First-principles data

Experimentally, MnSi (P213) has a band gap of 0 eV (a metal, no gap). r2SCAN+DMFT at 600 K with J = 1.09 eV and a fixed double counting, paramagnetic predicts that B20 manganese monosilicide (j: 1.09, double counting: fixed, bands: r2scan, kelvin: 600) has a DMFT gap in the paramagnetic phase of 0.0 eV, a largest dynamically screened local magnetic moment along a single axis in the paramagnetic phase (DMFT) of 1.20 Bohr magnetons and a largest unscreened (instantaneous) local moment along one axis within DMFT of 2.29 Bohr magnetons.

r2SCAN+DMFT at 600 K with J = 0.5 eV and a fixed double counting, paramagnetic predicts that Cr2GaN (P63/mmc, no. 194) (j: 0.5, double counting: fixed, bands: r2scan, kelvin: 600) has a DMFT gap in the paramagnetic phase of 0.0 eV, a largest dynamically screened local magnetic moment along a single axis in the paramagnetic phase (DMFT) of 0.85 Bohr magnetons and a largest unscreened (instantaneous) local moment along one axis within DMFT of 2.07 Bohr magnetons.

PBEsol+DMFT at 600 K with a fixed double counting, paramagnetic predicts that AlB4BeMn4 (Pmmm, no. 47) (double counting: fixed, bands: pbesol, kelvin: 600) has a DMFT gap in the paramagnetic phase of 0.0 eV, a mass enhancement m*/m from DFT+DMFT of 1.84, a Sommerfeld coefficient γ per formula unit from DMFT of 31.4 mJ/(mol K²), a largest dynamically screened local magnetic moment along a single axis in the paramagnetic phase (DMFT) of 0.67 Bohr magnetons and a largest unscreened (instantaneous) local moment along one axis within DMFT of 2.04 Bohr magnetons.

r2SCAN+DMFT at 600 K with a fixed double counting, paramagnetic predicts that BiCoPb8Pd9Zr9 (P31m, no. 157) (double counting: fixed, bands: r2scan, kelvin: 600) has a DMFT gap in the paramagnetic phase of 0.0 eV, a largest dynamically screened local magnetic moment along a single axis in the paramagnetic phase (DMFT) of 1.07 Bohr magnetons and a largest unscreened (instantaneous) local moment along one axis within DMFT of 1.51 Bohr magnetons.

PBEsol+DMFT at 600 K, paramagnetic gives CrHf7N4 (Pm) (double counting: following, bands: pbesol, kelvin: 600) a DMFT gap in the paramagnetic phase of 0.0 eV, a mass enhancement m*/m from DFT+DMFT of 1.25, a Sommerfeld coefficient γ per formula unit from DMFT of 16.7 mJ/(mol K²), a largest dynamically screened local magnetic moment along a single axis in the paramagnetic phase (DMFT) of 0.84 Bohr magnetons and a largest unscreened (instantaneous) local moment along one axis within DMFT of 2.30 Bohr magnetons.

PBEsol+DMFT at 600 K with a fixed double counting, paramagnetic gives Co6GaGe (P-6m2) (double counting: fixed, bands: pbesol, kelvin: 600) a DMFT gap in the paramagnetic phase of 0.0 eV, a mass enhancement m*/m from DFT+DMFT of 2.05, a Sommerfeld coefficient γ per formula unit from DMFT of 86.9 mJ/(mol K²), a largest dynamically screened local magnetic moment along a single axis in the paramagnetic phase (DMFT) of 0.65 Bohr magnetons and a largest unscreened (instantaneous) local moment along one axis within DMFT of 1.54 Bohr magnetons.

PBEsol+DMFT at 600 K with a fixed double counting, paramagnetic predicts that CuNi2Pd3 (P-3m1, no. 164) (double counting: fixed, bands: pbesol, kelvin: 600) has a DMFT gap in the paramagnetic phase of 0.0 eV, a mass enhancement m*/m from DFT+DMFT of 2.32, a Sommerfeld coefficient γ per formula unit from DMFT of 80.8 mJ/(mol K²), a largest dynamically screened local magnetic moment along a single axis in the paramagnetic phase (DMFT) of 0.65 Bohr magnetons and a largest unscreened (instantaneous) local moment along one axis within DMFT of 1.06 Bohr magnetons.

r2SCAN+DMFT at 600 K with a fixed double counting, paramagnetic gives V2SnC MAX phase (P63/mmc) (double counting: fixed, bands: r2scan, kelvin: 600) a DMFT gap in the paramagnetic phase of 0.0 eV, a mass enhancement m*/m from DFT+DMFT of 1.24, a Sommerfeld coefficient γ per formula unit from DMFT of 7.0 mJ/(mol K²), a largest dynamically screened local magnetic moment along a single axis in the paramagnetic phase (DMFT) of 0.18 Bohr magnetons and a largest unscreened (instantaneous) local moment along one axis within DMFT of 1.79 Bohr magnetons.

r2SCAN+DMFT at 600 K with a fixed double counting, paramagnetic gives CoGa2Pr (Cmmm, no. 65) (remark: 4f levels left out; 4f moments left out) a DMFT gap in the paramagnetic phase of 0.0 eV, a mass enhancement m*/m from DFT+DMFT of 1.23, a Sommerfeld coefficient γ per formula unit from DMFT of 10.0 mJ/(mol K²), a largest unscreened (instantaneous) local moment along one axis within DMFT of 1.44 Bohr magnetons and a largest dynamically screened local magnetic moment along a single axis in the paramagnetic phase (DMFT) of 0.21 Bohr magnetons.

PBEsol+DMFT at 600 K with a fixed double counting, paramagnetic predicts that C2Cr2Mn5Ti10 (I4/mmm, no. 139) (double counting: fixed, bands: pbesol, kelvin: 600) has a DMFT gap in the paramagnetic phase of 0.0 eV, a mass enhancement m*/m from DFT+DMFT of 1.74, a Sommerfeld coefficient γ per formula unit from DMFT of 103.2 mJ/(mol K²), a largest dynamically screened local magnetic moment along a single axis in the paramagnetic phase (DMFT) of 1.19 Bohr magnetons and a largest unscreened (instantaneous) local moment along one axis within DMFT of 2.35 Bohr magnetons.

r2SCAN+DMFT at 600 K, paramagnetic gives NaNbO6SrV (I4122, no. 98) (double counting: following, bands: r2scan, kelvin: 600) a DMFT gap in the paramagnetic phase of 0.0 eV, a largest dynamically screened local magnetic moment along a single axis in the paramagnetic phase (DMFT) of 0.58 Bohr magnetons and a largest unscreened (instantaneous) local moment along one axis within DMFT of 1.55 Bohr magnetons.

r2SCAN+DMFT at 600 K with a fixed double counting, paramagnetic predicts that LiRhSn (P63/mmc, no. 194) has a DMFT gap in the paramagnetic phase of 0.0 eV, a mass enhancement m*/m from DFT+DMFT of 1.10, a Sommerfeld coefficient γ per formula unit from DMFT of 2.9 mJ/(mol K²), a largest unscreened (instantaneous) local moment along one axis within DMFT of 1.08 Bohr magnetons and a largest dynamically screened local magnetic moment along a single axis in the paramagnetic phase (DMFT) of 0.00 Bohr magnetons.

r2SCAN+DMFT at 600 K, paramagnetic predicts that MgMnN2 (I-42d, no. 122) (double counting: following, bands: r2scan, kelvin: 600) has a DMFT gap in the paramagnetic phase of 0.0 eV, a long-time local moment from DMFT of 1.65 Bohr magnetons and an instantaneous on-site magnetic moment m_inst (DMFT) of 2.44 Bohr magnetons.

r2SCAN+DMFT at 600 K with a fixed double counting, paramagnetic predicts that Hf2VRu3 (P-3m1) (double counting: fixed, bands: r2scan, kelvin: 600) has a DMFT gap in the paramagnetic phase of 0.0 eV, a largest dynamically screened local magnetic moment along a single axis in the paramagnetic phase (DMFT) of 0.79 Bohr magnetons and a largest unscreened (instantaneous) local moment along one axis within DMFT of 2.00 Bohr magnetons.

PBEsol+DMFT at 600 K with a fixed double counting, paramagnetic gives MnSn3 (P-1) a DMFT gap in the paramagnetic phase of 0.0 eV, a largest unscreened (instantaneous) local moment along one axis within DMFT of 3.40 Bohr magnetons and a largest dynamically screened local magnetic moment along a single axis in the paramagnetic phase (DMFT) of 3.18 Bohr magnetons.

r2SCAN+DMFT at 600 K with a fixed double counting, paramagnetic gives TiTl2 (R-3m, no. 166) (double counting: fixed, bands: r2scan, kelvin: 600) a DMFT gap in the paramagnetic phase of 0.0 eV, a mass enhancement m*/m from DFT+DMFT of 1.38, a largest dynamically screened local magnetic moment along a single axis in the paramagnetic phase (DMFT) of 0.40 Bohr magnetons and a largest unscreened (instantaneous) local moment along one axis within DMFT of 1.70 Bohr magnetons.

r2SCAN+DMFT at 600 K with a fixed double counting, paramagnetic gives AlMn4NbTi2 (P4/mmm, no. 123) (double counting: fixed, bands: r2scan, kelvin: 600) a DMFT gap in the paramagnetic phase of 0.0 eV, a largest dynamically screened local magnetic moment along a single axis in the paramagnetic phase (DMFT) of 0.71 Bohr magnetons and a largest unscreened (instantaneous) local moment along one axis within DMFT of 2.00 Bohr magnetons.

PBEsol+DMFT at 600 K with U = 6.4 eV and a fixed double counting, paramagnetic gives MnFe11B6 (Fmm2) (u: 6.4, double counting: fixed, bands: pbesol, kelvin: 600) a DMFT gap in the paramagnetic phase of 0.0 eV, a mass enhancement m*/m from DFT+DMFT of 2.43, a Sommerfeld coefficient γ per formula unit from DMFT of 250.5 mJ/(mol K²), a largest dynamically screened local magnetic moment along a single axis in the paramagnetic phase (DMFT) of 1.49 Bohr magnetons and a largest unscreened (instantaneous) local moment along one axis within DMFT of 2.43 Bohr magnetons.

r2SCAN+DMFT at 600 K with a fixed double counting, paramagnetic predicts that B2Mg2Rh5V (P4/mbm, no. 127) (double counting: fixed, bands: r2scan, kelvin: 600) has a DMFT gap in the paramagnetic phase of 0.0 eV, a mass enhancement m*/m from DFT+DMFT of 1.32, a Sommerfeld coefficient γ per formula unit from DMFT of 14.0 mJ/(mol K²), a largest dynamically screened local magnetic moment along a single axis in the paramagnetic phase (DMFT) of 0.43 Bohr magnetons and a largest unscreened (instantaneous) local moment along one axis within DMFT of 1.80 Bohr magnetons.

r2SCAN+DMFT at 600 K with a fixed double counting, paramagnetic predicts that Co4RhGa8 (P4/mmm) (double counting: fixed, kelvin: 600) has a DMFT gap in the paramagnetic phase of 0.0 eV, a mass enhancement m*/m from DFT+DMFT of 1.45 and a largest dynamically screened local magnetic moment along a single axis in the paramagnetic phase (DMFT) of 0.30 Bohr magnetons.

PBEsol+DMFT at 600 K with U = 6.6 eV and a fixed double counting, paramagnetic gives Al6Mn6NbSi8 (I4/mmm, no. 139) (u: 6.6, double counting: fixed, bands: pbesol, kelvin: 600) a DMFT gap in the paramagnetic phase of 0.0 eV, a mass enhancement m*/m from DFT+DMFT of 1.23, a Sommerfeld coefficient γ per formula unit from DMFT of 5.2 mJ/(mol K²), a largest dynamically screened local magnetic moment along a single axis in the paramagnetic phase (DMFT) of 0.11 Bohr magnetons and a largest unscreened (instantaneous) local moment along one axis within DMFT of 1.77 Bohr magnetons.

r2SCAN+DMFT at 600 K with a fixed double counting, paramagnetic predicts that C2NTi6 (P42/mnm, no. 136) has a DMFT gap in the paramagnetic phase of 0.0 eV, a mass enhancement m*/m from DFT+DMFT of 1.15, a Sommerfeld coefficient γ per formula unit from DMFT of 15.7 mJ/(mol K²), a largest unscreened (instantaneous) local moment along one axis within DMFT of 1.56 Bohr magnetons and a largest dynamically screened local magnetic moment along a single axis in the paramagnetic phase (DMFT) of 0.10 Bohr magnetons.

PBEsol+DMFT at 600 K with a fixed double counting, paramagnetic predicts that Co2Ni (P-3m1, no. 164) (double counting: fixed, kelvin: 600) has a DMFT gap in the paramagnetic phase of 0.0 eV, a mass enhancement m*/m from DFT+DMFT of 2.00, a Sommerfeld coefficient γ per formula unit from DMFT of 37.5 mJ/(mol K²), a largest dynamically screened local magnetic moment along a single axis in the paramagnetic phase (DMFT) of 0.70 Bohr magnetons and a largest unscreened (instantaneous) local moment along one axis within DMFT of 1.60 Bohr magnetons.

PBEsol+DMFT at 600 K with J = 0.3 eV and a fixed double counting, paramagnetic predicts that MgSe4Ti2 (Fd-3m, no. 227) (j: 0.3, double counting: fixed, bands: pbesol, kelvin: 600) has a DMFT gap in the paramagnetic phase of 0.0 eV, a mass enhancement m*/m from DFT+DMFT of 2.54, a Sommerfeld coefficient γ per formula unit from DMFT of 75.7 mJ/(mol K²), a largest dynamically screened local magnetic moment along a single axis in the paramagnetic phase (DMFT) of 0.77 Bohr magnetons and a largest unscreened (instantaneous) local moment along one axis within DMFT of 1.49 Bohr magnetons.

r2SCAN+DMFT at 600 K with a fixed double counting, paramagnetic predicts that Co7Pt6 (R-3m, no. 166) has a DMFT gap in the paramagnetic phase of 0.0 eV, a largest unscreened (instantaneous) local moment along one axis within DMFT of 1.71 Bohr magnetons and a largest dynamically screened local magnetic moment along a single axis in the paramagnetic phase (DMFT) of 1.20 Bohr magnetons.

PBEsol+DMFT at 600 K with a fixed double counting, paramagnetic predicts that VNiPt2 (I4/mmm) (double counting: fixed, kelvin: 600) has a DMFT gap in the paramagnetic phase of 0.0 eV, a mass enhancement m*/m from DFT+DMFT of 1.40, a Sommerfeld coefficient γ per formula unit from DMFT of 9.3 mJ/(mol K²), a largest dynamically screened local magnetic moment along a single axis in the paramagnetic phase (DMFT) of 0.40 Bohr magnetons and a largest unscreened (instantaneous) local moment along one axis within DMFT of 1.90 Bohr magnetons.

r2SCAN+DMFT at 600 K with a fixed double counting, paramagnetic predicts that Fe3Co5 (P4/mmm) (double counting: fixed, kelvin: 600) has a DMFT gap in the paramagnetic phase of 0.0 eV, a largest dynamically screened local magnetic moment along a single axis in the paramagnetic phase (DMFT) of 2.30 Bohr magnetons and a largest unscreened (instantaneous) local moment along one axis within DMFT of 2.61 Bohr magnetons.

PBEsol+DMFT at 600 K with a fixed double counting, paramagnetic predicts that Mn8Ti3Zr (P3m1, no. 156) (double counting: fixed, bands: pbesol, kelvin: 600) has a DMFT gap in the paramagnetic phase of 0.0 eV, a mass enhancement m*/m from DFT+DMFT of 1.49, a Sommerfeld coefficient γ per formula unit from DMFT of 56.4 mJ/(mol K²), a largest dynamically screened local magnetic moment along a single axis in the paramagnetic phase (DMFT) of 0.65 Bohr magnetons and a largest unscreened (instantaneous) local moment along one axis within DMFT of 2.13 Bohr magnetons.

r2SCAN+DMFT at 600 K with a fixed double counting, paramagnetic gives Ca3Fe4Sn13 (Pm-3n, no. 223) (double counting: fixed, bands: r2scan, kelvin: 600) a DMFT gap in the paramagnetic phase of 0.0 eV, a largest dynamically screened local magnetic moment along a single axis in the paramagnetic phase (DMFT) of 1.05 Bohr magnetons and a largest unscreened (instantaneous) local moment along one axis within DMFT of 1.97 Bohr magnetons.

PBEsol+DMFT at 600 K with a fixed double counting, paramagnetic predicts that Al5NiP8Si2 (I-4m2, no. 119) (double counting: fixed, bands: pbesol, kelvin: 600) has a DMFT gap in the paramagnetic phase of 0.0 eV, a mass enhancement m*/m from DFT+DMFT of 1.82, a Sommerfeld coefficient γ per formula unit from DMFT of 23.7 mJ/(mol K²), a largest dynamically screened local magnetic moment along a single axis in the paramagnetic phase (DMFT) of 0.40 Bohr magnetons and a largest unscreened (instantaneous) local moment along one axis within DMFT of 1.00 Bohr magnetons.

PBEsol+DMFT at 600 K with a fixed double counting, paramagnetic predicts that MnNbSb (F-43m, no. 216) (double counting: fixed, bands: pbesol, kelvin: 600) has a DMFT gap in the paramagnetic phase of 0.0 eV, a mass enhancement m*/m from DFT+DMFT of 2.61, a Sommerfeld coefficient γ per formula unit from DMFT of 39.3 mJ/(mol K²), a largest dynamically screened local magnetic moment along a single axis in the paramagnetic phase (DMFT) of 1.17 Bohr magnetons and a largest unscreened (instantaneous) local moment along one axis within DMFT of 2.20 Bohr magnetons.

r2SCAN+DMFT at 600 K with a fixed double counting, paramagnetic predicts that Ti3Ta3Mn6Ge2Si4 (P-62m) (double counting: fixed, bands: r2scan, kelvin: 600) has a DMFT gap in the paramagnetic phase of 0.0 eV, a largest dynamically screened local magnetic moment along a single axis in the paramagnetic phase (DMFT) of 0.78 Bohr magnetons and a largest unscreened (instantaneous) local moment along one axis within DMFT of 2.12 Bohr magnetons.